DFT results

Crystal; System; Functional; Remark; Result
atomic H coadsorbed with a pre-existing SiCl adlayer (3.9 nm⁻²) on Si-terminated NbSi2(10-12); 1.53 nm² cell; optB88-vdW//rev-vdW-DF2; the same calculation in rev-vdW-DF2 missed its lab check on clean surfaces; "formation energy (against H2(g)) -0.07 eV; change in adsorption energy from the clean surface (positive if weaker) 0.36 eV"
Cl_i in a-InGaZnO4; at a site where it rests at charge -1 as a chloride ion, with Cl bonded to Zn at 2.63 Å, In at 2.69 Å, Zn at 2.81 Å, In at 2.96 Å, Fermi level at the conduction band minimum, against ½Cl2; r2SCAN; "a learned potential made the glass; not checked against measurements; one site in one model"; formation energy (charge -1) -1.12 eV
an O vacancy near the interface of amorphous ZrO2 on amorphous SiO2; 2.0 Å into the amorphous ZrO2 from interface 2, at a site bonded to 3 Zr, Fermi level at the VBM of amorphous ZrO2, against O2 molecules; HISS; "one site in one model; a lower structure may be missing; not checked against measurements"; formation energy (charge +2) -4.70 eV
Ni(dmap) adsorbed on Ni/Si-terminated NiSi(111) precovered with 10.4 O per nm²; 1.54 nm² cell, dmap: 1-dimethylamino-2-propoxide; RPBE//rev-vdW-DF2; "the same calculation in rev-vdW-DF2 missed its lab check on clean surfaces; the surface itself rearranges; the layer rearranges into a lower form than its reference; the layer has a lower arrangement that the search missed; may include a further rebuilding of the surface"; formation energy (against Ni(s), CH4(g), H2O(g), NH3(g) and H2(g)) 4.29 eV
CHCCH on Rh(100); -; r²SCAN+rVV10//rev-vdW-DF2; the same calculation in rev-vdW-DF2 missed its lab check; formation energy (against CH4(g) and H2(g)) 3.04 eV
cyclo[CH2CH2CHCHCH] adsorbed on Si-terminated ZrSi2(021) (axes c < a < b); -; optB88-vdW//rev-vdW-DF2; the same calculation in rev-vdW-DF2 missed its lab check; formation energy (against CH4(g) and H2(g)) 4.07 eV
OH on PtSi(011) (axes b < a < c), Si termination, precovered with 7.6 O per nm²; 1.58 nm² cell; r²SCAN+rVV10//rev-vdW-DF2; "the same calculation in rev-vdW-DF2 missed its lab check on clean surfaces; the surface itself rearranges; the layer rearranges into a lower form than its reference; may include a further rebuilding of the surface"; "formation energy (against H2O(g) and H2(g)) -1.16 eV; change in adsorption energy from the clean surface (positive if weaker) 0.53 eV"
missing oxygen atom near the interface of o-HfO2(100) on a-SiO2; 0.3 Å into the orthorhombic HfO2 from interface 2, at a site bonded to 2 Hf + 1 Si, Fermi level at the VBM of orthorhombic HfO2, against O2 molecules; r2SCAN; "one site in one model; the defect moves or rebonds away from this site; not converged with the cell's size; not checked against measurements"; formation energy (charge +2) -0.20 eV
HCO on Si/Ti-terminated Ti5Si3(0001); -; r²SCAN+rVV10//rev-vdW-DF2; "the same calculation in rev-vdW-DF2 missed its lab check; run without spin, with rev-vdW-DF2's change with spin added; the program warned about an electronic state"; formation energy (against CH4(g), H2O(g) and H2(g)) -0.57 eV
P on Si's site near the interface of SiO2 on Si(001) (model 3); 1.5 Å into the amorphous SiO2 from interface 2, at a site bonded to 4 O, Fermi level at the VBM of Si, against black P and Si; HISS; "one site in one model; includes a wider rearrangement of the stack; not checked against measurements"; formation energy (charge 0) 4.57 eV
NH2NH adsorbed on the Mo(321) surface precovered with 6.3 × 10^14 I atoms/cm²; 1.11 nm² cell; optB88-vdW//rev-vdW-DF2; the same calculation in rev-vdW-DF2 missed its lab check on clean surfaces; "formation energy (against NH3(g) and H2(g)) 0.30 eV; change in adsorption energy from the clean surface (positive if weaker) 0.66 eV"
Zn_Hf point defect close to the interface of amorphous HfO2 on amorphous InGa3Zn2O8; 1.7 Å into the amorphous HfO2 from interface 1, at a site bonded to 6 O, Fermi level at the VBM of amorphous InGa3Zn2O8, against hcp Zn and hcp Hf; r2SCAN; "one site in one model; not checked against measurements"; formation energy (charge 0) 8.66 eV